LiCoPdF6 (P-31c) was studied in DFT (r2SCAN), where its volume equals 11.0 Å³ per atom.
Na4EuSi2Te6 (C2/m) was studied in DFT (PBE), where its net magnetic moment equals 0.54 μB per atom.